Computed values

Q: What does r²SCAN+rVV10 give for Cs₂AgSbBr₆ double perovskite [Fm-3m]?
A: The calculated energy band gap is 1.04 eV.
Experimentally, Cs2AgSbBr6 (Fm-3m) has a band gap of 1.64 eV (double perovskite, indirect).

Q: What does PBEsol give for V3Ni2Si [Fd-3m]?
A: The ΔHf is -0.33 eV atom⁻¹.

Q: What does band alignment in G0W0 (on r²SCAN's bands) give for ordered Ti₃Sn₂W₁.₅Mo₀.₅O₁₆(001) surface [P1] (remark: from the mean of two unlike faces)?
A: The ionization energy (G0W0) is 9.87 eV and the G0W0 electron affinity of the most stable surface is 6.59 eV.

Task: estimate the r2SCAN result for Sn2GeO6 [P42/mnm].
Answer: G-modulus 111 GPa and E-modulus 285 GPa